r2SCAN gives a Th2TiO6(11-2) slab (#15) a surface formation energy of 1.02 J/m2. r2SCAN predicts that a Sr2TiGeO6(210) slab (#225) has a surface formation energy of 1.22 J/m2. r2SCAN gives a CdIn3GeN5(10-3) slab (#4) a surface formation energy of 1.47 J/m2. r2SCAN predicts that a Ba6Ag5(001) slab (#71) has a surface formation energy of 0.39 J/m2. r2SCAN predicts that an Ag23InS8Br8(110) slab (#5) (remark: perhaps lowered by a distortion) has a surface formation energy of 0.22 J/m2. r2SCAN predicts that a CuTiRuO6(100) slab (#102) has a surface formation energy of 0.92 J/m2. r2SCAN predicts that an Y3Ni8Ge8(117) slab (#123) (non-spin-polarized) has a surface formation energy of 1.27 J/m2. r²SCAN+rVV10 predicts that the (010) surface of CsRb(SH)(SeH) (Pm) (remark: perhaps lowered by a distortion) has a surface formation energy of 0.20 J/m2. r2SCAN predicts that a BaLaCuThS5(101) slab (#69) has a surface formation energy of 0.60 J/m2. r²SCAN+rVV10 predicts that the (001) surface of CaAg2SnO4 (C2/c) has a surface formation energy of 0.89 J/m2. r2SCAN gives a (105)-oriented surface of Y2O2Te (yttrium oxytelluride) (#139) a surface formation energy of 0.83 J/m2. r²SCAN+rVV10 predicts that a LiSr2CuAs2(10-11) slab (#187) has a surface formation energy of 0.91 J/m2. r2SCAN predicts that a CrB-type niobium monoboride(001) slab has a surface formation energy of 3.32 J/m2. r2SCAN predicts that a Mg4MnTaN6(010) slab (#8) has a surface formation energy of 1.33 J/m2. r2SCAN gives a ZrAsP(210) slab (#62) a surface formation energy of 1.10 J/m2. r2SCAN gives the (11-21) surface of La3Al5SiO14 (P3) a surface formation energy of 1.22 J/m2. r2SCAN predicts that a SrNdScGeO6(012) slab (#7) has a surface formation energy of 1.44 J/m2. r2SCAN predicts that a (130)-oriented surface of BaZnOS (barium zinc oxysulfide) (#63) has a surface formation energy of 0.58 J/m2. r²SCAN+rVV10 gives a Tl2Nb2O7(111) slab (#227) a surface formation energy of 0.91 J/m2. r2SCAN gives a Ba2Pt3Ag6Cd8(10-14) slab (#166) a surface formation energy of 0.85 J/m2. r2SCAN gives a clathrate-I Ba4Pt3Si20(111) slab a surface formation energy of 0.94 J/m2. r2SCAN predicts that a Zr4As2O13(20-1) slab (#5) has a surface formation energy of 0.63 J/m2. r2SCAN predicts that a V2MnSi6(201) slab (#21) has a surface formation energy of 1.91 J/m2. r2SCAN predicts that a NbTcOsAl(211) slab (#216) has a surface formation energy of 2.96 J/m2.